First-principles data

- In<sub>3</sub>AlGa<sub>2</sub>S<sub>6</sub>, 2D sheet: PBEsol (remark: doubtful: the cell and its end members may not have kept one structure) E<sub>mix</sub> (reference: InGaS<sub>2</sub> and InAlS<sub>2</sub> sheets of the same type) -2.585 meV atom⁻¹